DFT results

Task: estimate the r²SCAN result for Os2Ga5Si [Pc, No. 7].
Answer: ΔHf -0.22 eV atom⁻¹

Task: estimate the r²SCAN result for BaLu2S4 [Pnma, No. 62].
Answer: ΔHf -2.43 eV atom⁻¹

Q: What does HSE give for Gd3TiO5N [Cmc21] (remark: the magnetic order is undecided)?
A: The max. atomic moment is 6.87 Bohr magnetons, the saturation magnetic polarisation Js is 0.00 T and the energy of the lowest non-ferromagnetic order relative to the ferromagnetic state is -2 meV per magnetic atom.

Q: What does r²SCAN give for Zr12Si8SeS3 [Pmmn]?
A: The ΔHf is -1.21 eV atom⁻¹.

Task: estimate the r²SCAN result for MnTi3Te6 [R-3, No. 148].
Answer: G 28 GPa and Young's modulus of elasticity 68 GPa

Task: estimate the r²SCAN+rVV10 result for In7SnCAs7S32 [P1, No. 1].
Answer: calculated electronic band gap 1.81 eV

Q: What does r²SCAN give for V2PtC [P63/mmc]?
A: The total magnetic moment per atom is 0.00 Bohr magnetons per atom.

Q: What does r²SCAN give for Ti(SO4)(OH)2 [P2_1/c, No. 14]?
A: The atomic volume is 11.3 Å3/atom.

Task: estimate the the RPA on formation and cohesion (on r²SCAN's orbitals) result for Ti2Ge [P6_3/mmc, No. 194] (remark: from hcp Ti).
Answer: compound formation energy from RPA total energies -0.56 eV atom⁻¹

Q: What does r²SCAN+rVV10 give for KSc5Hf2Se12 [C2/m, No. 12]?
A: The ΔHf is -1.83 eV atom⁻¹.

Q: What does revTPSS give for interstitial H in PdIn3 [Cmcm] (remark: in a cell of 16 atoms)?
A: The binding energy of an extra hydrogen atom to the host lattice is -0.99 eV and the relaxation volume of one H interstitial is 6.4 Å^3.

Task: estimate the r²SCAN result for a (20-1)-oriented surface of Sc2GeO5 [C2/c, No. 15].
Answer: surface energy 1.12 J/m^2